{"formula": "non-crystalline InGaZnO4", "case": "O atom (bonded to 1 In, 1 Ga and 2 Zn; 3.82 Å from the defect) at interstitial H (charge +1; as a hydroxyl; nearest metals Zn at 2.5 Å, Ga at 2.5 Å, In at 2.6 Å, Zn at 2.6 Å and In at 2.9 Å)", "xc": "r2SCAN", "remark": "such values missed their lab check; a learned potential made the glass; includes a lasting rearrangement of the glass", "quadrupole coupling C_Q of ¹⁷O [MHz]": 4.34, "field-gradient asymmetry η": 0.71}